Computed values

Compound & Space group & Case & Functional & Remark & Result \\
\hline
tetragonal HgGa$_{2}$S$_{4}$(100) surface & I-42m, No. 121 & - & r²SCAN+rVV10 & - & depth of the valence band maximum below the vacuum level in semilocal DFT 6.57 eV; semilocal EA 4.65 eV \\
monoclinic Au$_{3}$InBi & P2$_{1}$/c, No. 14 & along: 1 0 0 & r²SCAN+rVV10 & - & theoretical tensile strength 1.8 GPa; critical strain at the ideal tensile strength 10 % \\
CuI with 20% CuBr, doped with 10^15 cm⁻³ Zn, grown at 200 °C with anion share 0.92 & - & - & HSE (33% exact exchange) defect energies in mass action & an upper limit & decimal logarithm of the compensation charge density in cm⁻³ 12 \\
orthorhombic Ta$_{4}$SiTe$_{4}$ & Ibam, No. 72 & - & r2SCAN & - & calculated bandgap energy 0.00 eV \\
monoclinic NaZnZr$_{2}$F$_{11}$ & C2/m, No. 12 & - & r2SCAN & - & mass density 3.74 g/cm3; signed distance to the hull of all other phases (positive above) 4 meV/atom; atomisation energy per atom 5.21 eV atom⁻¹ \\
threefold vacancy beside La in polar HfO2 at Δμ(O) = −4 eV & - & - & HSE06 & Fermi level 2 eV below the conduction edge & defect formation energy (DFE) 2.27 eV \\
CdBeF4 & I41/amd & - & PBE0 & - & E$_{g}$^PBE0 8.16 eV \\
chalcopyrite CaGeN$_{2}$ & - & - & r2SCAN & - & mass density 4.45 g/cm3; atomisation energy per atom 4.68 eV atom⁻¹ \\
BaAuBi & P-6m2 & - & r²SCAN+rVV10 & - & enthalpy of formation -0.89 eV atom⁻¹ \\
cubic Sr$_{2}$HfSiO$_{6}$ & Fm-3m, No. 225 & - & r²SCAN+rVV10 & - & magnetic moment per atom 0.00 μB/atom \\
ZrPt6Sn & Fm-3m & (111) surface & PET-MAD, on a structure that it relaxed and DFT didn't & - & O adsorption energy from a machine-learned potential (structure relaxed with the same potential) -0.14 eV; MLIP adsorption energy of CO (MLIP-relaxed structure) -1.61 eV; oxygen adsorption energy minus CO adsorption energy, relaxed and evaluated with a machine-learning interatomic potential 1.48 eV \\
Tm3Co11B4 & P6/mmm & (0001) surface & RPBE & - & DFT (RPBE) adsorption energy for N* -1.07 eV; DFT (RPBE) adsorption energy for O* -1.18 eV; DFT-RPBE ΔΔE_ads(N − O) 0.11 eV \\
BiBO3 & P21/c & - & DD-RSH-CAM with spin-orbit coupling & - & calculated bandgap energy 5.01 eV \\
Zn3AsICl2 & Pm & - & HSE06 & - & calculated bandgap energy 2.28 eV \\
calcium platinum hydride CaPtH6 & R-3m & - & PET-MAD corrected by r²SCAN, by classical dynamics & an upper limit & base-10 logarithm of the hydrogen tracer diffusivity D* (or its upper bound) at 600 K and 2% vacancies on the H sublattice, by MD using a DFT-corrected machine-learning potential -6.19 cm²/s; logarithm of the hydrogen ion conductivity (or its upper limit) at 600 K with 2% vacancies on the hydrogen sublattice -0.91 log₁₀ of S/cm \\
tetragonal KCu$_{2}$S$_{2}$ & I4/mmm, No. 139 & - & PBE & - & magnetic moment per atom 0.00 μB/atom \\